Simulation summary

r2SCAN run on (100)-oriented V₇Pt surface (space group Im-3m) finished: specific surface energy = 3.0 J/m²
r2SCAN run on V3C (space group P6322), (10-12) surface finished: specific surface energy = 3.1 J/m²
r²SCAN+D4 run on (40-1)-oriented As₂TeSe₆ surface (space group C2/m) finished: specific surface energy = 0.2 J/m²
r2SCAN run on Hf4Zr3N8 (space group C2/m), (001) surface finished: specific surface energy = 1.6 J/m²
r2SCAN run on (132)-oriented ZnBe₂S₃ surface (space group Fdd2) finished: specific surface energy = 0.6 J/m²
r2SCAN run on (001)-oriented MoCoB₂ surface (space group Pnma), ISPIN = 1 finished: specific surface energy = 2.7 J/m²
r2SCAN run on (001)-oriented TaSn₂ surface (space group Fddd) finished: specific surface energy = 1.1 J/m²
r2SCAN run on (001)-oriented Gd₇LuGa₈O₂₄ surface (space group Cm) finished: specific surface energy = 1.4 J/m²